## Sn3Ge3Si2C4 [P1]
HSE06 results
remark: doubtful: it includes the strain energy of another functional's geometry
excess enthalpy over a mechanical mixture of Cm Ge<sub>3</sub>SiC<sub>2</sub> and Cm Sn<sub>3</sub>SiC<sub>2</sub>: 23.11 meV per atom